Calculated properties

amorphous In-Ga-Zn-O (In:Ga:Zn = 5:1:6), Zn atom (bonded to 4 O at 1.88 to 2.04 Å), no defects, quench #1
functional: HSE06 on r²SCAN geometries
remark: such values missed their lab check; a learned potential made the glass; the sign means little, as η is near 1
C_Q (e²qQ/h) of ⁶⁷Zn: -20.6 MHz

bare W(100), one impact of a neutral 15 eV He atom, incident along the normal, on a line that passes 0.70 Å from W at the top and 1.64 Å from W 1.5 Å below the top, slab at 0 K, depths below the host's highest atom, negative above it
functional: r²SCAN molecular dynamics
remark: one trajectory, not a mean
potential energy change at 92.4 fs: 0.36 eV

gas-phase dissociative electron attachment e⁻ + AlCl2(NHtBu) → AlCl(NHtBu)⁻ + Cl
functional: PBE0-D3(BJ)//ωB97X-D3(BJ)
remark: not checked against measurements
Eth (thermochemical, 0 K): 3.33 eV

wurtzite Al0.75Sc0.25N with Be on 12.5% of the cation sites and compensating vacancies on 4.17% of the N sites, stress-free, one quasi-random Al30Sc12Be6N46 cell
functional: DFT-PBEsol
c-axis longitudinal acoustic velocity with piezoelectric stiffening: 8.32 km/s

6-atom Sb nanocluster on the CH3-capped Si(111) surface, one CH3 per top Si atom, no chemical reaction with the support
functional: DFT-PBEsol
remark: the same calculation in r2SCAN+rVV10 missed its lab check
energy of the heaped or upright form less the flat-lying form: -2.30 eV

thermal ALD of RuSi on Ru/Si-terminated CsCl-type RuSi(110) from Ru(chd)(CO)3, then Si2H6, doses: 10 Pa for 2 s then 100 Pa for 10 s, with 5 s purges, chd: 1,3-cyclohexadiene
functional: a mean-field microkinetic model on rev-vdW-DF2 (worse than guessing on published processes)
remark: this model missed its lab check; growth from the precursor alone may be false; the model has no sink for the precursor's carbon, so any that stays limits growth; unlimited, CVD-like growth from an endless supply of gas, off the film's composition, with solid SiC favoured
net Ru GPC at 400 °C: 0.74 atoms/nm²
net Si GPC at 400 °C: 1.1 atoms/nm²

the reaction Rh(acac)(CO)2(g) + 49/4 O3(g) → Rh(s) + 7 CO2(g) + 5/4 H2(g) + 49/4 O2(g) + 9/4 H2O(g), acac: acetylacetonate
functional: rev-vdW-DF2
remark: this method missed its lab check, putting depositions too far uphill
ΔE_elec of reaction: -41.64 eV
Gibbs reaction energy at 200 °C, all gases at 1 bar each: -47.85 eV
Gibbs reaction energy at 300 °C, all gases at 1 bar each: -49.14 eV
Gibbs reaction energy at 400 °C, all gases at 1 bar each: -50.39 eV

hydroxylated α-cristobalite SiO2(101) with 4.9 single silanols per nm², reaction O-SiH3* + H2O2 → O-SiH2(OH)* + H2O (oxidant's insertion; following O-H* + SiH3(NiPr2) → O-SiH3* + HNiPr2; the grafted Si is bonded to one O of the surface), in-plane supercell area 1.63 nm²
functional: ωB97M-V//r²SCAN+rVV10 with a CCSD(T) cluster correction
remark: not checked against measurements
reaction barrier starting from an intermediate, E_act: 1.60 eV

amorphous indium zinc oxide with an atomic In:Zn ratio of 1:3, In atom (neighbours O at 2.11, 2.14, 2.16, 2.17 and 2.30 Å; nearest metal Zn at 3.02 Å; 2.6 Å from the defect) at an O vacancy (charge +1; the missing O was bonded to 1 In and 3 Zn; nearest metals Zn at 1.9 Å, Zn at 2.0 Å, Zn at 2.4 Å, In at 2.6 Å and Zn at 3.1 Å)
functional: HSE06 on r²SCAN geometries
remark: a learned potential made the glass; it may ionize in a larger cell; this form is never the stable one in HSE06
spin-up minus spin-down s-electron count in the atomic PAW sphere: 0.005 electrons
p-projected spin density integrated over the atomic PAW sphere: 0.001 electrons
nd↑ − nd↓ in the atom's PAW sphere: 0.002 electrons

transition state in the aqueous cleavage of the Si-Si bond of SiH2(SiH3)-SiH3 (a cluster model of silicon) by two HF, 3 further explicit waters, etchant at 1 mol/L, its parts already together, direct path with no adduct; at this point: Si-F forms, Si-Si breaks and 5 H transfers
functional: B3LYP-D4/C-PCM
length of the Si–Si bond to the leaving group: 3.146 Å
imaginary frequency (absolute value): 425 cm⁻¹
internuclear distance of the nascent Si–F bond: 1.687 Å
angle between the forming bond and the leaving-group bond: 166 degrees

IrH(PF3)3 on the Si-terminated IrSi(011) surface (axes b < a < c)
functional: optB88-vdW//rev-vdW-DF2
remark: the same calculation in rev-vdW-DF2 missed its lab check
E_form using solid Ir and HF, PH3 and H2 gases as references: -8.14 eV

Zr(NMe2)4 adsorbed on bare Ru(0001), coverage 0.99 per nm², intact
functional: r²SCAN+rVV10
shortest bond from adsorbate Zr to surface Ru: 2.86 Å
shortest bond from adsorbate N to surface Ru: 2.22 Å
largest change in Zr-N bond length on adsorption: 0.109 Å
largest change in C-N bond length on adsorption: 0.020 Å
largest change in C-H bond length on adsorption: 0.020 Å

Pca2₁ HfO2 with 3.12% Mg on cation sites, compensated by vacancies on 1.56% of O sites, ε = +3% (biaxial), (111) film, Hf31MgO63 SQS supercell, uniform P reversal, spacer and polar layers trading places
functional: r²SCAN+rVV10
average anion displacement during polarization switching, measured against the cations: 0.468 Å
average dynamical charge per anion along the switching path: -1.93 e

amorphous indium gallium oxide with an atomic In:Ga ratio of 1:1, Ga atom (neighbours O at 1.81, 1.82 and 1.88 Å; H at 1.66 Å; nearest metal Ga at 3.01 Å; 1.66 Å from the defect) at an O vacancy holding two H (charge +2; as one H on metal and a hydroxyl; the missing O was bonded to 2 In and 1 Ga; nearest metals Ga at 1.9 Å, In at 2.3 Å, In at 2.3 Å, Ga at 3.6 Å and In at 3.7 Å)
functional: DFT-r2SCAN
remark: not checked against measurements; a learned potential made the glass; without the cell's charged background, about 0.2 eV higher per unit of positive charge; with the core hole its sign may differ
initial-state gallium 1s core-electron binding energy minus its mean value in the film without defects: 0.44 eV
change in the atom's initial-state Ga 1s binding energy on introducing the defect: 0.57 eV

homogeneous gas reaction WO2Cl2 + SiH2 → WO2(SiH2Cl)Cl (bond insertion)
functional: ωB97X-D3(BJ)
d(W-Cl) for the reacting bond of reactant 1: 2.25 Å
Mayer bond order (MBO) of the reactive W–Cl bond in the first reactant: 1.09
Hirshfeld atomic charge on tungsten in reactant 1: 0.78 e

CH3 adsorbed on Al/Sc-terminated Al3Sc(111) precovered with 13.8 Al per nm², 1.16 nm² cell
functional: rev-vdW-DF2
Bader charge on the adsorbate (net): -0.71 e
adsorption-induced work function shift Δφ: 0.03 eV
harmonic ν_max of the adsorbate: 3002 cm⁻¹